DFT results

Compound, Space group, Case, Functional, Remark, ε(0)
K₂MgGeSe₄, I4̄2m, +2.4% (110) biaxial strain, r²SCAN, -, 8.3
Mg₂PdO₄, Cmmm, -, DFT-LDA, -, 8.7
Li₂LaBiTe₄, P2/m, lattice parameters set to Li₂YBiTe₄ values, GGA-PBEsol, -, 37.2
LiZn₂GaO₄, I4̄2m, -, GGA-PBEsol, -, 8.2
Zn2Si2AsP3, C2, -, r²SCAN, -, 11.6
Ba₃Hf₂O₇, I4/mmm, -0.75% (100) biaxial strain, r²SCAN, -, 29.3
Ag₂VAsO₆, P1̄, -, r²SCAN, -, 16.8
Ba4SrO5, I4/m, +3.38% shear strain between [110] and [001], r²SCAN, -, 51.9
GeSi₅C₆, R3, -, GGA-PBEsol, -, 10.8
CaO₃, Aea2, +1.5% (001) biaxial strain, r²SCAN, -, 9.2
B₂CSe, I4̄2d, at 5 gigapascals, GGA-PBEsol, doubtful, 10.3
Lu₂OSeF₂, R3̄m, -, GGA-PBEsol, -, 15.6